formula  space group  case  theory  result
YbCo<sub>2</sub>Ga<sub>2</sub>  I4/mmm, no. 139  biaxially strained by -3% in the (001) plane  DFT (PBEsol)  strain energy E<sub>s</sub> 9.145 meV/atom; ⟨σ<sub>∥</sub>⟩ (tension positive) -2.924 GPa
WO<sub>3</sub>  P4/nmm, no. 129  [001]–[100] shear strain: +0.75%  TPSS  strain energy E<sub>s</sub> 0.148 meV/atom; σ<sub>shear</sub> 0.445 GPa
Cu<sub>9</sub>In<sub>2</sub>Ge  P4/mmm, no. 123  biaxially strained by +2% in the (110) plane  PET-OMAD-S (machine-learned potential)  strain energy E<sub>s</sub> 5.809 meV/atom; ⟨σ<sub>∥</sub>⟩ (tension positive) 3.441 GPa
PtPd2Cu9  P4/mmm  -2% uniaxial strain along [100]  EAM (force field)  strain energy E<sub>s</sub> 0.692 meV/atom; uniaxial stress σ (positive in tension) -0.900 GPa